Calculated properties

AgHg2InSeS3 [Cm] / HSE06 (remark: doubtful: it includes the strain energy of another functional's geometry) / enthalpy of mixing ΔH_mix from the I-42m end members AgHg2InS4 and AgHg2InSe4 2.813 meV atom⁻¹
AgHg2InSe2S2 [Fmm2] / SCAN0 (remark: doubtful: it includes the strain energy of another functional's geometry) / enthalpy of mixing ΔH_mix from the I-42m end members AgHg2InS4 and AgHg2InSe4 4.517 meV atom⁻¹